Compound; Space group; System; experimental value; Method; Remark; Result
Ca2AuAl7; P-4m2; -; -; r2SCAN; -; "density 3.776 g/cm³; mean distance to the nearest neighbour 2.730 Å; lattice constant a 4.245 Å; lattice constant c 11.37 Å; mean distance from the Ca site to its 16 nearest neighbours 3.406 Å"
ScAlIn; F-43m; -; -; SevenNet-l3i5 (machine-learned potential); without LO-TO splitting; highest zone-center phonon 299 cm-1
CaScGa; P63/mmc; -; -; N12; -; density of states within about 0.2 eV of the Fermi level 0.269 states/eV per atom
MoCoRh5Pb; Pmmm; -; -; r2SCAN; -; density of states within about 0.2 eV of the Fermi level 0.720 states/eV per atom
W4Rh; I4/mmm; -; -; rev-vdW-DF2; -; calculated band gap 0.0 eV
Mo3S5Se; P3m1; -; -; rVV10; -; volume 19 Å³/atom
rhombohedral LaAlO3; R-3c; -4.5% biaxial strain in the (0001) plane, other dimensions held; -; r2SCAN; -; "energy relative to the unstrained cell 77.76 meV/atom; mean in-plane stress, positive in tension -28.70 GPa"
Pb4CdS4Se; R3m; -; -; DD-RSH-CAM+SOC; -; calculated band gap 0.5 eV
magnesium molybdate; C2/c; -; MgMoO4 (C2/m): formation enthalpy = -341.2 kcal/mol, or -2.466 eV/atom (298 K, EMF); r2SCAN; -; formation energy -2.4 eV/atom
ordered Cs0.5Rb1.5TlAgTe2; Pm; -; -; PET-OMat-S (machine-learned potential); -; bulk modulus 15 GPa
InPS3; Immm; -; -; LDA; -; calculated smallest direct gap 1.301 eV
TaTiMn4; F-43m; -; -; r2SCAN; doubtful; lowest optical phonon at the zone centre (negative if imaginary) 160.0 cm⁻¹
V4C3; C2/m; -; -; HSE12s; -; density of states within about 0.2 eV of the Fermi level 0.443 states/eV per atom
Cr3N; P6322; biaxial ε∥ = -1.5%, (0001) plane; -; r2SCAN; -; "density of states within about 0.2 eV of the Fermi level 0.870 states/eV per atom; energy relative to the unstrained cell 6.921 meV/atom; mean in-plane stress, positive in tension -7.827 GPa"
ZnCdO2; P4/mmm; +2.4% uniaxial strain along [001]; -; LDA; -; calculated band gap 0.0 eV
MgTiRhIn; F-43m; -; -; r2SCAN; -; calculated smallest direct gap 1.281 eV
EuGe2-type barium disilicide; -; sheared by +5.4% between the [0001] and [1-100] axes; -; r2SCAN+SOC; -; "density of states within about 0.2 eV of the Fermi level 0.285 states/eV per atom; mean Fermi velocity 5.671 10⁵ m/s; energy relative to the unstrained cell 11.56 meV/atom; shear stress 2.626 GPa"
potassium tetrabromoplatinate(II); P4/mmm; -; formation enthalpy = -923.4 kJ/mol, or -1.367 eV/atom; PET-MAD-S 1.6 (machine-learned potential); -; formation energy -1.4 eV/atom
HfTiCu; I4mm; -3% uniaxial strain along [100]; -; r2SCAN; -; volume 17 Å³/atom
Mg2BiAsP2; P1; -; -; PET-OMat-S (machine-learned potential); doubtful: the cell and its end members may not have kept one structure; energy of mixing from Mg2AsP3 and Mg2Bi3As in the C2 structure 22.78 meV/atom
AlAsO4; Cmcm; -; -; v2-sregTM; doubtful; hole mass (harmonic mean over directions) 2.820 m_e
Sn3S2Se4; Cm; +1.5% biaxial strain in the (001) plane, other dimensions held; -; HSE06+D3(BJ); -; calculated band gap 1.5 eV
Mo2PtRh; Cmmm; -; -; PBEsol; -; lowest optical phonon at the zone centre (negative if imaginary) 99.46 cm⁻¹
ZnN6; P21/c; +1.5% strain applied along the [010] axis; -; PET-OMAD-S+D3(BJ) (machine-learned potential); -; lowest optical phonon at the zone centre (negative if imaginary) 29.09 cm⁻¹